Computed values

compound & symmetry & method & remark & result \\
\hline
triclinic Ni4PbCa9Li2Si8O32 & No. 1 & r2SCAN meta-GGA & the magnetic order is undecided & largest local moment 1.66 μB; saturation magnetic polarisation Js 0.07 T; min(E_non-FM) − EFM -1 meV per magnetic atom \\
W2O3 & R-3c & r2SCAN+U & - & largest local moment 1.28 μB; saturation magnetic polarisation Js 0.00 T \\
tetragonal CoMn & No. 123 & r2SCAN meta-GGA & - & largest local moment 3.51 μB; saturation magnetic polarisation Js 0.06 T; absolute DOS spin polarization at EF 5 %; min(E_non-FM) − EFM -118 meV per magnetic atom \\
Sc3SiC & Cmcm & r2SCAN meta-GGA & the magnetic order is undecided & largest local moment 0.20 μB; saturation magnetic polarisation Js 0.16 T; absolute DOS spin polarization at EF 13 % \\